DFT results

| formula | symmetry | theory | cohesive energy [eV/atom] |
|---|---|---|---|
| GaAsSSe3 | P1 | AFQMC | 3.073 |
| NaN3 | R-3m | AFQMC | 3.938 |